Task: estimate the RPA@PBEsol//r2SCAN+rVV10 result for TiCl4 adsorbed at the hydroxylated (001) surface of anatase TiO2, with a terminal OH density of 4.7 nm⁻² (molecular adsorption, coverage 0.78 nm⁻²) (remark: not checked against measurements; the real surface's reconstruction is left out; a bond of the surface opens).
Answer: energy of adsorption, negative when adsorption is favorable -1.57 eV

Q: What does r2SCAN+rVV10//rev-vdW-DF2 give for SiCl3OCH(CH2N(CH3)2)(CH3)(ads) on Ni2Si(100) with Ni surface termination (δ phase, axis convention b < a < c) (remark: the same calculation in rev-vdW-DF2 missed its lab check)?
A: The Ead (negative = bound) is -1.99 eV and the formation energy (against CH4(g), NH3(g), H2O(g), SiH4(g), HCl(g) and H2(g)) is -0.45 eV.

Q: What does vdW-DF2 give for Si(nPr)(OMe)3 adsorbed on bare RuO2(110) (molecular adsorption, coverage 0.85 nm⁻²) (remark: the same calculation in r2SCAN+rVV10 missed its lab check)?
A: The energy of adsorption, negative when adsorption is favorable is -2.27 eV.

Task: estimate the optB88-vdW//rev-vdW-DF2 result for Si2Cl6 adsorbed on Si-terminated TaSi2(10-12) (remark: the same calculation in rev-vdW-DF2 missed its lab check).
Answer: Ead (negative = bound) -0.67 eV and ΔE_form with HCl, SiH4 and H2 gases as the energy reference -5.58 eV